First-principles data

[PET-OMat-S (machine-learned potential)] trigonal PtPdSn2 (space group P-3m1, No. 164): E_f = -0.56 eV per atom
[PW91] orthorhombic ZrTi2MoSi8 (space group C222, No. 21) (remark: doubtful: it includes the strain energy of another functional's geometry): E_f = -0.49 eV per atom
[rev-vdW-DF2] rhombohedral Pb2Si3C3Sn2 (space group R3m, No. 160): E_f = 0.36 eV per atom
[PBEsol] rhombohedral RbLuF4 (space group R-3m, No. 166): E_f = -3.73 eV per atom
[rev-vdW-DF2] tetragonal RuCuTi2 (space group P4/mmm, No. 123): E_f = -0.40 eV per atom
[PBE+U] monoclinic BaSrV3O9 (space group Cc, No. 9): E_f = -2.82 eV per atom
[MACE-MPA-0 (machine-learned potential)] rhombohedral ordered Ga0.25Al0.75As (space group R3m, No. 160): E_f = -0.45 eV per atom
[LAK] tetragonal ThBi2 (space group P4/nmm, No. 129) (remark: doubtful: it includes the strain energy of another functional's geometry): E_f = -0.51 eV per atom
[PBEsol] WTaSi2 (space group P-6m2): E_f = -0.24 eV per atom
[PBE+D3(BJ)] orthorhombic AlB5N6 (space group Amm2, No. 38): E_f = -0.99 eV per atom
[PBE] orthorhombic AgAuS (space group Cmcm, No. 63) (remark: doubtful: it relaxed to a cell whose proportions differ from the given one's by over 8%): E_f = 0.02 eV per atom
[LDA] tetragonal Mn6AlSnC2 (space group P4/mmm, No. 123): E_f = -0.15 eV per atom
[MACE-MPA-0 (machine-learned potential)] orthorhombic TiNbSe4 (space group Cmmm, No. 65): E_f = -0.81 eV per atom
[PBEsol] cubic Ba2OsGaO6 (space group Fm-3m, No. 225) (remark: not the ground state): E_f = -2.08 eV per atom
[SCAN] orthorhombic TlGaOSe (space group Pmm2, No. 25) (remark: doubtful: it includes the strain energy of another functional's geometry): E_f = -0.92 eV per atom
[PBE] orthorhombic LaFe2B2 (space group Fddd, No. 70): E_f = -0.32 eV per atom
[PBE+D3(BJ)] cubic aluminium chloride (space group Pm-3m, No. 221) (remark: doubtful: it includes the strain energy of another functional's geometry): E_f = -1.31 eV per atom; vs lab value: AlCl3 (CrCl3 type): formation enthalpy = -704 kJ/mol (298 K)
[PET-OMAD-S (machine-learned potential)] monoclinic VW3CN3 (space group Cm, No. 8): E_f = -0.39 eV per atom
[SevenNet-0 (machine-learned potential)] Ge2NbAsTe5 (space group P3m1) (remark: doubtful: it includes the strain energy of another functional's geometry): E_f = -0.15 eV per atom
[LDA] Zr5SiN8 (space group F-43m): E_f = -1.92 eV per atom
[PBE+D3(BJ)] monoclinic BiSbTe3 (space group Cm, No. 8), ordered Cm structure with 56% unlike-atom pairs: E_f = -0.18 eV per atom
[r2SCAN] monoclinic PtRuGeSi (space group P2_1, No. 4) (remark: doubtful: it includes the strain energy of another functional's geometry): E_f = -0.38 eV per atom
[AM05] monoclinic CuGaW2O8 (space group P2, No. 3) (remark: doubtful: it includes the strain energy of another functional's geometry): E_f = -1.85 eV per atom
[MACE-MPA-0 (machine-learned potential)] MgCu2O3 (space group Cmc21): E_f = -1.25 eV per atom
[revPBE] MoSi2-type AlAu2 (space group I4/mmm): E_f = -0.31 eV per atom; vs lab value: AlAu2 (γ): formation enthalpy = -104.7 kJ/mol
[PBEsol] cubic Li3Au (space group Fm-3m, No. 225): E_f = -0.37 eV per atom
[PBEsol] tetragonal Pb4Ga (space group I4/mmm, No. 139): E_f = 0.02 eV per atom
[MACE-MPA-0 (machine-learned potential)] WReS2Se2 (space group P3m1) (remark: doubtful: it includes the strain energy of another functional's geometry): E_f = -0.41 eV per atom
[PET-OMAD-S (machine-learned potential)] orthorhombic Ga6P2AsSb3 (space group Pmm2, No. 25): E_f = -0.20 eV per atom
[MACE-MPA-0 (machine-learned potential)] Ge2SiC (space group Cm): E_f = 0.32 eV per atom
[PET-OMat-S (machine-learned potential)] CsCl-type LiAg (space group Pm-3m, No. 221): E_f = -0.23 eV per atom
[MACE-MPA-0 (machine-learned potential)] cubic TaRu3 (space group Pm-3m, No. 221): E_f = -0.19 eV per atom